{"formula": "Y4C2BiS", "sg": "P-6m2, #187", "xc": "r²SCAN", "unscreened intraband plasma energy [eV]": 3.06, "minimum principal-axis bare plasma energy ħω_p,min [eV]": 0.71, "lowest plasmon energy [eV]": 15.97, "solar absorptance α_s (opaque) [%]": 57, "VLT (10 nm film) [%]": 42, "width of the photon-energy range with hyperbolic dispersion [eV]": 0.14}